First-principles data

Au5Pt (space group Cmmm) / r2SCAN+rVV10 / volume 16.8 Å³ per atom